First-principles data

VASP (RPBE) predicts that the Pt₃Sn/Ru(0001) slab strained by +1% and held at 150 °C has a lowest second-layer exchange energy of 1.03 eV, a νM–CO (atop) of 454 1/cm, a C–O stretching mode of atop-bound CO of 2063 1/cm, a desorption temperature of 168 K and a degree of surface coverage by CO of 0.00 ML.
RPBE gives Ni3Ag/Ni(111) at +2% strain, 277 °C a lowest second-layer exchange energy of 1.07 eV and an adsorption energy of CO of -1.47 eV.